According to CCSD(T)//ωB97X-D3(BJ), the gas-phase dissociation ZnEtF → ZnEt + F (remark: not checked against measurements) has a bond dissociation energy at 0 K of 5.58 eV.